Calculated properties

Fe₆InGe in P4/mmm, shear strain of +3% between the [110] and [001] directions | PBEsol | average nearest-neighbor distance ⟨dNN⟩ 2.524 Å | shortest bond length from Fe to its first coordination sphere 2.494 Å | maximum first-shell Fe–neighbour separation r_max 2.689 Å
wadsleyite (Mg2SiO4) in Imma, +3.6% biaxial strain in the (001) plane, other dimensions held | r2SCAN | average nearest-neighbor distance ⟨dNN⟩ 1.809 Å | shortest bond length from Si to its first coordination sphere 1.656 Å | maximum first-shell Si–neighbour separation r_max 1.733 Å
Cu₆InSn₂ in C2/m, same cell size and shape as Au₆InSn₂ | PBEsol | average nearest-neighbor distance ⟨dNN⟩ 2.567 Å | average distance from the Cu site to the atoms in its nearest-neighbour shell 2.846 Å
TaNb₂MoC₄ in Cm, shear strain of +1.8% between the [100] and [010] directions | r2SCAN | average nearest-neighbor distance ⟨dNN⟩ 2.188 Å | shortest bond length from Nb to its first coordination sphere 2.180 Å | maximum first-shell Nb–neighbour separation r_max 2.308 Å